DFT results

## As5P3 [P3m1]
rVV10 results
remark: without LO-TO splitting
highest zone-center phonon: 374 cm⁻¹

## Sn2As2STe4 [P-3m1], in the Sn2Sb2STe4 lattice
r2SCAN+rVV10 results
remark: without LO-TO splitting
highest zone-center phonon: 195 cm⁻¹

## MoB2 [Pmmn]
DFT-HSE06 results
remark: without LO-TO splitting
highest zone-center phonon: 775 cm⁻¹

## ZrNH [F-43m]
DFT-r2SCAN results
remark: without LO-TO splitting
highest zone-center phonon: 1156 cm⁻¹

## InGa4PAs4 [R3m], under 1 GPa
DFT-r2SCAN results
remark: without LO-TO splitting
highest zone-center phonon: 367 cm⁻¹

## As2Sb2S3Se3 [R3m]
PET-OMAD-S+D3(BJ) (machine-learned potential) results
remark: without LO-TO splitting
highest zone-center phonon: 293 cm⁻¹

## FrCdCl3 [Pm-3m]
DFT-PBEsol results
remark: without LO-TO splitting
highest zone-center phonon: 227 cm⁻¹

## SnZn3Se4 [R3m]
DFT-PBEsol results
remark: without LO-TO splitting
highest zone-center phonon: 220 cm⁻¹